First-principles data

T-phase (P42/nmc) Hf₀.₅Zr₀.₅O₂ (110) film with 2 layers of metal ions and vacuum on both sides, hkl for a 3.6 × 3.6 × 5.2 Å cell, Hf/Zr planes alternating, 2 × (O → 2 F) per face per 26 Å² | one-shot HSE06 on r2SCAN+rVV10 orbitals and geometries (remark: not checked against measurements) | energy of the uncleaved crystal above the bulk monoclinic phase (space group P21/c): 125.9 meV per cation
a free-standing (100) film of 3 cation layers cut from polar orthorhombic (Pca21) HfO2, polar axis c, bare | PBEsol on r2SCAN+rVV10 geometries (remark: not checked against measurements) | energy of the uncleaved crystal above the bulk monoclinic phase (space group P21/c): 60.0 meV per cation
freestanding (001)-oriented ZrO₂ thin film 6 cation layers thick, cut from the ferroelectric orthorhombic Pca2_1 phase, polar axis c, with 2 × (O added as a peroxide) on each face per 27 Å² cell, faces named by its polarization as cut | PBEsol on r2SCAN+rVV10 geometries (remark: not checked against measurements) | energy of the uncleaved crystal above the bulk monoclinic phase (space group P21/c): 52.3 meV per cation